{"compound": "Bi2O1.875S1.125", "space_group": "P21/c, monoclinic", "system": "random substitutional alloy", "method": "r²SCAN", "remark": "The cell didn't keep the structure that is given, since its atoms moved up to 2.2 Å from their sites, so its values are those of a distorted form", "E_form [eV per atom]": -0.9}
{"compound": "Mg5CdO6", "space_group": "C2/m, monoclinic", "system": "missing magnesium atom, lattice site 4h, frac. coords 0 0.17 0.5, in the growth limit where the defect forms most readily", "method": "r²SCAN with HSE06 band edges", "remark": "further charges may be stable", "formation energy (charge +2, Fermi level at VBM) [eV]": 3.99, "formation energy (charge -1, Fermi level at VBM) [eV]": 4.18, "formation energy (charge -2, Fermi level at VBM) [eV]": 5.39}
{"compound": "ordered Mg0.75Cd0.25Te", "space_group": "P-4m2, tetragonal", "system": "substitutional aluminum on the magnesium site, Wyckoff position 2f (0.5, 0.5, 0.25)", "method": "DD-RSH-CAM", "(+/−) defect level above the top of the valence band [eV]": 2.88, "(+/−) defect level below the bottom of the conduction band [eV]": 0.51}
{"compound": "2H delafossite silver aluminate", "system": "neutral missing oxygen atom, O-rich limit", "method": "r²SCAN", "ΔE_f without atomic relaxation [eV]": 5.81, "change in total magnetic moment [μB]": 0.0}
{"compound": "(111)-oriented Ca5CuO6 surface", "space_group": "C2/m, monoclinic", "system": "top layer Ca2O2, then CaCuO2, from the bulk band edges", "method": "r²SCAN", "valence band maximum below the vacuum level [eV]": 3.4}
{"compound": "(100)-oriented MnPdO4 surface", "space_group": "C2/m, monoclinic", "system": "top layer 2 O, then MnPd, from the bulk band edges", "method": "HSE", "valence band maximum below the vacuum level [eV]": 8.9}
{"compound": "(001)-oriented alpha-arsenic telluride surface", "space_group": "C2/m, monoclinic", "system": "top layer As, then Te", "method": "r²SCAN+rVV10", "perpendicular relaxation of the outermost arsenic atoms away from the slab's central plane [Å]": -0.20}
{"compound": "orthorhombic perovskite YGaO3", "system": "oxygen vacancy (v_O) diffusion, ion charge: -2, path: the easiest", "method": "HSE06 on a learned potential's paths", "migration energy ΔE_m [eV]": 0.57}
{"compound": "Zn2O(SO4)", "space_group": "C2/m", "system": "(20-1) surface, ending in 2 O over O, from the bulk band edges", "method": "r²SCAN", "valence band maximum below the vacuum level [eV]": 7.8}
{"compound": "TlBeBr3", "space_group": "C2/m, monoclinic", "method": "r²SCAN+rVV10", "d_NN(Be–Br) [Å]": 2.14, "d_NN(Tl–Br) [Å]": 3.30}
{"compound": "(110)-oriented Hg4TeSe2S surface", "space_group": "I-42m, tetragonal", "system": "top layer Hg2TeS, then Hg and, on the other side, top layer Hg, then 2 Se", "method": "r²SCAN+rVV10", "surface energy averaged over both terminations [J m-2]": 0.31, "average tensile surface stress (τ_11 + τ_22)/2 [N/m]": 0.3}
{"compound": "(100)-oriented YbNi4Cd surface", "space_group": "F-43m, cubic", "system": "top layer half a plane of Cd, then 2 Ni", "method": "r²SCAN", "surface energy per unit area [J m-2]": 1.8}